With r2SCAN meta-GGA, we obtain for Zr₂O₃ (P-4m2) a net magnetic moment μ of 0.0 μB per atom.

With r2SCAN meta-GGA, we obtain for the (13-1) surface plane of Hf₂TiO₆ (P2₁/c) an ionization potential of 6.9 eV.